Simulation summary

| Compound | Space group | Theory | Calculated VBM–CBM gap [eV] |
|---|---|---|---|
| Au4MgCa | C2/m | r²SCAN | 0.00 |
| Cs2Ce2USe6 | C2/m | HSE | 2.63 |
| MnZn2SbO6 | P2_1/m | r2SCAN+U | 0.91 |
| mullite-type Ga2Fe2Bi2O9 | - | HSE | 3.16 |
| Zn2Cd2TeSe3 | C2 | HSE | 1.78 |
| PtNa2Br5 | Cmcm | r2SCAN+rVV10 | 0.00 |
| Ge(N2H6)F6·H2O | Pnma | HSE | 8.16 |
| C15H14N2O3 | Cc | r2SCAN+rVV10 | 1.97 |